Simulation summary

| Formula | Space group | Case | Method | Result |
|---|---|---|---|---|
| TiP2O6F2 | No. 147 | Sb replacing P (Sb_P), sublattice concentration 1/6 | HSE06+D3(BJ) | calculated width of the largest electronic gap close to EF 4.790 eV; calculated energy gap between occupied and unoccupied states 4.790 eV |
| CrB-type ScSi | Cmcm | Be substituting for Si, 1 in 14 | DFT-r2SCAN | mean density of states in a window of roughly ±0.4 eV centred on EF 0.511 states/eV per atom |